Simulation summary

compound; case; method; result
gas-phase protonolysis TS for SiH2ClNH2 + NH3 → SiH2(NH2)2 + HCl; singlet path; ωB97X-D3(BJ); "length of the developing hydrogen–chlorine bond 1.88 Å; Mayer bond order of the forming H-Cl bond 0.31"
gas-phase protonolysis TS for MoO(CH3O)2Cl2 + CH3OH → MoO(CH3O)3Cl + HCl; singlet path; ωB97X-D3(BJ); "length of the developing hydrogen–chlorine bond 1.45 Å; Mayer bond order of the forming H-Cl bond 0.66"
gas-phase protonolysis TS for HfCl4 + PH3 → Hf(PH2)Cl3 + HCl; singlet path; ωB97X-D3(BJ); "length of the developing hydrogen–chlorine bond 1.44 Å; Mayer bond order of the forming H-Cl bond 0.61"
product complex for the gas-phase protonolysis reaction MoCl4F + HF → MoCl3F2 + HCl; doublet; ωB97X-D3(BJ); "r_H–Cl (bond formed during the reaction) 1.29 Å; hydrogen-chlorine bond order from Mayer analysis for the bond that the reaction forms 0.93"